Calculated properties

According to r²SCAN+rVV10, amorphous (SiO$_{2}$)$_{0.802}$(La$_{2}$O$_{3}$)$_{0.198}$ (remark: a learned potential made the glass; this method failed its lab check; its conductivities tend to be low) has a vibrational thermal conductivity at 100 K in the Allen–Feldman model of 0.351 W/mK, a vibrational thermal conductivity at 150 K in the Allen–Feldman model of 0.463 W/mK, a vibrational thermal conductivity at 200 K in the Allen–Feldman model of 0.540 W/mK, a vibrational thermal conductivity at 250 K in the Allen–Feldman model of 0.597 W/mK, a vibrational thermal conductivity at 400 K in the Allen–Feldman model of 0.699 W/mK and a vibrational thermal conductivity at 500 K in the Allen–Feldman model of 0.737 W/mK.